Simulation summary

Within r2SCAN+rVV10 with HSE06 band edges, AlAs (110) contacted by CuAl₂ (110) (remark: this method failed a lab check: a barrier's change between two metals on one substrate) is found to have an n-type SBH of 0.85 eV and a p-type SBH of 1.13 eV.